Computed values

formula; space group; case; method; remark; (-/2-) level relative to the valence band maximum [eV]; (-/2-) level's depth below the conduction band minimum [eV]; (2-/3-) level relative to the valence band maximum [eV]; (2-/3-) level's depth below the conduction band minimum [eV]
monoclinic Al7GaN8; Cm; Ga-site Pd, an ordered alloy; DD-RSH-CAM; less sure for a partly filled d or f shell; 4.12; 1.87; 5.15; 0.84